Task: estimate the r²SCAN result for an In atom (with a share of the trapped electrons; neighbours O at 2.14, 2.16, 2.18, 2.33 and 2.41 Å; nearest metal In at 2.97 Å; 2.78 Å from the defect) at interstitial H (charge -1; as a hydroxyl; nearest metals Zn at 2.5 Å, In at 2.8 Å, Ga at 2.9 Å, In at 2.9 Å and Ga at 3.5 Å) in low-density non-crystalline InGaZnO4 (mass density 4.75 g/cm³) (remark: a learned potential made the glass; it may ionize in a larger cell; metals trap two of the electrons, and in HSE06 such forms are almost never as stable as charge +1; includes a lasting rearrangement of the glass).
Answer: gain of s electrons in the atom's sphere (relative to the same atom without the defect) 0.08